DFT results

According to PBEsol ΔSCF on r2SCAN+rVV10 geometries, a C atom (in a molecule with no bond to the surface; bonded to H, N and 2 C; one of 2 alike) of intact adsorbed SiH3(NiPr2) on a-SiO2 with OH coverage of 4.1 nm⁻² (coverage = 0.69/nm2) (remark: not checked against measurements; one small patch, and a learned potential made the glass; the surface is metastable, as it has a lower form; at best metastable, as a reacted form is lower) has a core-level C 1s binding-energy shift (relative to C bonded to H, N and 2 C in gaseous SiH3(NiPr2)) of 0.09 eV.